First-principles data

Task: estimate the r2SCAN meta-GGA result for Cd on Ga's site next to interstitial Ga in wurtzite GaN (P63mc) (charge 0) (remark: such values missed their lab check, which had only other elements).
Answer: Ga 2p E_B(defective) − E_B(pristine) in the initial-state picture for an atom 1.4 Å from the defect centre 0.62 eV, initial-state Ga 2p core-level shift (CLS) in binding energy vs. pristine bulk, mean over 2 atoms 2.7 Å from the defect centre 0.44 eV, initial-state Ga 2p core-level shift (CLS) in binding energy vs. pristine bulk, mean over 2 atoms 2.8 Å from the defect centre 0.21 eV, Ga 2p E_B(defective) − E_B(pristine) in the initial-state picture for an atom 3.5 Å from the defect centre 0.21 eV and Ga 2p E_B(defective) − E_B(pristine) in the initial-state picture for an atom 4.3 Å from the defect centre -0.09 eV